Computed values

At the HSE06 hybrid DFT level, the point defect $\mathrm{N_{i}}$ in c-BN (charge +1, spin 1, about D2d symmetry, nucleus: B with 4 N at 1.53 to 1.58 Å, 2.51 Å from the atom with the most spin, mean of 4 alike) shows a ¹¹B quadrupolar coupling constant C$_Q$ of -0.44 MHz, a quadrupolar asymmetry parameter η$_Q$ of 0.11 and a Voronoi spin population of the atom of 0.000 electrons.